Simulation summary

Formula	Symmetry	Theory	Shear modulus [GPa]	Young's modulus [GPa]
Ga8Ba4Ge15	I-42m, #121	DFT-r2SCAN	49	118
TaPt3	P21/m	DFT-r2SCAN	111	294
Ba3PdO4	Pmmm	DFT-r2SCAN	45	116
AlSrNaH2F4	P3, #143	r2SCAN+rVV10	21	53